DFT results

We ran DFT (PBEsol) on BaSrAu2Sn2 (space group Imm2) (remark: doubtful: the cell and its end members may not have kept one structure) and found that its alloy formation enthalpy from the P63/mmc parent compounds BaAuSn and SrAuSn is 15.77 meV/atom.